Computed values

[r2SCAN+rVV10] bulk crystalline InF3 [R-3c], etch reaction InF3(s) + 2 Hdmae(g) → InF(dmae)2(g) + 2 HF(g) (dmae = 2-dimethylaminoethoxide): overall reaction energy per atom removed = 2.28 eV
[rev-vdW-DF2//r2SCAN+rVV10] β-ZrF4(-111) slab, reaction Zr* + 4 F* + 2 NH3(g) → Zr vacancy + ZrF4(NH3)2(g) at a top Zr atom (originally bonded to 6 F), 1.80 nm² surface cell (remark: not checked against measurements): overall reaction energy per atom removed = 0.35 eV
[RPBE//r2SCAN+rVV10] bulk crystalline AlF3 [R-3c], etch reaction AlF3(s) + 2 H2O(g) → AlF(OH)2(g) + 2 HF(g) (remark: only r2SCAN+rVV10 has a lab check's verdict): overall reaction energy per atom removed = 2.76 eV
[RPBE//r2SCAN+rVV10] F-covered monoclinic HfO2(-111), 18.3 F atoms/nm², reaction Hf* + 4 F* + 2 pyridine(g) → Hf vacancy + HfF4(py)2(g) (py = pyridine) at a top Hf atom (originally bonded to 6 F; already out on the surface, 6.3 Å from its lattice site), reconstructed surface, 1.31 nm² cell (remark: not checked against measurements; the surface has many rebuilt forms, and lower ones may exist; the surface is metastable, as it has a lower form): overall reaction energy per atom removed = -0.27 eV
[ωB97M-V//r2SCAN+rVV10] rutile SnO2(110) fluorinated to a coverage of 9.3 F atoms/nm², reaction Sn* + 4 F* + 4 HI(g) → Sn vacancy + SnI4(g) + 4 HF(g) at a top Sn atom (originally bonded to 5 O and 1 F), 1.29 nm² surface cell (remark: r2SCAN+rVV10 missed its lab check on which materials etch; sensitive to the slab's thickness): overall reaction energy per atom removed = 3.39 eV
[RPBE//r2SCAN+rVV10] solid Fe [Im-3m], etch reaction Fe(s) + 2 HCl(g) + 2 CO(g) → FeCl2(CO)2(g) + H2(g) (remark: not checked against measurements): overall reaction energy per atom removed = -0.90 eV
[ωB97M-V//r2SCAN+rVV10] bulk ScF3 [Pm-3m], etch reaction ScF3(s) + 2 Hacnac(g) → ScF(acnac)2(g) + 2 HF(g) (acnac = 4-iminopent-2-en-2-olate) (remark: only r2SCAN+rVV10 has a lab check's verdict): overall reaction energy per atom removed = 3.03 eV
[RPBE//r2SCAN+rVV10] (110) facet of NiF2, reaction Ni* + 2 F* + 2 H2(g) → Ni vacancy + NiH2(g) + 2 HF(g) at a top Ni atom (originally bonded to 5 F), 1.20 nm² surface cell (remark: r2SCAN+rVV10 missed its lab check on which materials etch; another spin state is close in energy): overall reaction energy per atom removed = 4.43 eV
[RPBE//r2SCAN+rVV10] bulk La2O3 [P-3m1], etch reaction 1/2 La2O3(s) + 3 HCl(g) + 2 CO(g) → LaCl3(CO)2(g) + 1.5 H2O(g) (remark: only r2SCAN+rVV10 has a lab check's verdict; the last uptake includes an O atom's return to its site): overall reaction energy per atom removed = -1.17 eV
[ωB97M-V//r2SCAN+rVV10] GaF3(01-12) with one added GaF3 unit, reaction Ga* + 3 F* + 3 HCOOH(g) → Ga(HCOO)3(g) + 3 HF(g) at the added Ga atom (originally bonded to 6 F), 2.01 nm² cell (remark: r2SCAN+rVV10 missed its lab check on which materials etch): overall reaction energy per atom removed = 2.15 eV
[rev-vdW-DF2//r2SCAN+rVV10] fluorinated alpha-Al2O3(0001), 10.2 F/nm², reaction Al* + 3 F* + 2 CF3COOH(g) → Al vacancy + AlF(CF3COO)2(g) + 2 HF(g) at a top Al atom (originally bonded to 3 F and 3 O), reconstructed surface, 1.37 nm² cell (remark: r2SCAN+rVV10 missed its lab check on which materials etch; the surface has many rebuilt forms, and lower ones may exist): overall reaction energy per atom removed = 4.13 eV
[rev-vdW-DF2//r2SCAN+rVV10] LaCl3(10-10), reaction La* + 3 Cl* + 2 NH3(g) → La vacancy + LaCl(NH2)2(g) + 2 HCl(g) at a top La atom (originally bonded to 8 Cl), 1.96 nm² cell (remark: r2SCAN+rVV10 missed its lab check on which materials etch): overall reaction energy per atom removed = 7.25 eV
[rev-vdW-DF2//r2SCAN+rVV10] β-ZrF4(100) + 1 ZrF4 unit, reaction Zr* + 4 F* + 4 Ga(NMe2)3(g) → Zr(NMe2)4(g) + 4 GaF(NMe2)2(g) at the added Zr atom (originally bonded to 6 F), 1.54 nm² surface cell (remark: r2SCAN+rVV10 missed its lab check on which materials etch): overall reaction energy per atom removed = 3.27 eV
[ωB97M-V//r2SCAN+rVV10] CoCl2(10-14), reaction Co* + 2 Cl* + 2 H2O(g) → Co vacancy + Co(OH)2(g) + 2 HCl(g) at a top Co atom (originally bonded to 5 Cl), 1.49 nm² cell (remark: r2SCAN+rVV10 missed its lab check on which materials etch): overall reaction energy per atom removed = 4.84 eV
[RPBE//r2SCAN+rVV10] SrF2(111), reaction Sr* + 2 F* + 2 NH3(g) → Sr vacancy + SrF2(NH3)2(g) at a top Sr atom (originally bonded to 7 F), 1.29 nm² cell (remark: not checked against measurements): overall reaction energy per atom removed = 3.79 eV
[RPBE//r2SCAN+rVV10] amorphous HfOF2, reaction Hf* + 4 F* + Sn(acac)2(g) → Hf vacancy + HfF3(acac)(g) + SnF(acac)(g) at a top Hf atom (originally bonded to 6 F), 1.39 nm² cell (remark: r2SCAN+rVV10 missed its lab check on which materials etch; one site of one small amorphous model): overall reaction energy per atom removed = 0.25 eV
[r2SCAN+rVV10] NiCl2(10-14) with one added NiCl2 unit, reaction Ni* + 2 Cl* + en(g) → NiCl2(en)(g) (en = ethylenediamine) at the added Ni atom (originally bonded to 4 Cl), 1.44 nm² cell (remark: not checked against measurements): overall reaction energy per atom removed = -0.91 eV
[RPBE//r2SCAN+rVV10] surface-chlorinated monoclinic HfO2(-111) (Cl coverage: 9.2 atoms/nm²), reaction Hf* + 4 Cl* + 3 Htfac(g) → Hf vacancy + HfCl(tfac)3(g) + 3 HCl(g) (tfac = trifluoroacetylacetonate) at a top Hf atom (originally bonded to 4 O and 3 Cl), 1.31 nm² surface cell (remark: r2SCAN+rVV10 missed its lab check on which materials etch; includes the strain of a crowded layer; may include a rearrangement of the surface): overall reaction energy per atom removed = -2.16 eV
[rev-vdW-DF2//r2SCAN+rVV10] (001) facet of SnF4, reaction Sn* + 4 F* + HBr(g) → Sn vacancy + SnF3Br(g) + HF(g) at a top Sn atom (originally bonded to 6 F), 1.65 nm² surface cell (remark: r2SCAN+rVV10 missed its lab check on which materials etch): overall reaction energy per atom removed = 2.66 eV
[rev-vdW-DF2//r2SCAN+rVV10] bulk crystalline LaF3 [P-3c1], etch reaction LaF3(s) + 3 Htfac(g) → La(tfac)3(g) + 3 HF(g) (tfac = trifluoroacetylacetonate) (remark: only r2SCAN+rVV10 has a lab check's verdict): overall reaction energy per atom removed = 3.28 eV
[rev-vdW-DF2//r2SCAN+rVV10] bulk PdCl2 [Pnnm], etch reaction PdCl2(s) + 2 CH3CN(g) → PdCl2(CH3CN)2(g) (remark: only r2SCAN+rVV10 has a lab check's verdict): overall reaction energy per atom removed = -0.03 eV
[RPBE//r2SCAN+rVV10] bulk crystalline BaF2 [Fm-3m], etch reaction BaF2(s) + PMe3(g) → BaF2(PMe3)(g) (remark: only r2SCAN+rVV10 has a lab check's verdict): overall reaction energy per atom removed = 2.45 eV
[r2SCAN+rVV10] bulk CdF2 [Fm-3m], etch reaction CdF2(s) + 2 HI(g) → CdI2(g) + 2 HF(g): overall reaction energy per atom removed = 0.80 eV
[r2SCAN+rVV10] β-PbF2(111), reaction Pb* + 2 F* + SiBr4(g) → Pb vacancy + PbFBr(g) + SiFBr3(g) at a top Pb atom (originally bonded to 7 F), 1.35 nm² cell (remark: this method missed its lab check on which materials etch; may include a rearrangement of the surface; the vacancy's form may be peculiar to r2SCAN+rVV10): overall reaction energy per atom removed = 1.71 eV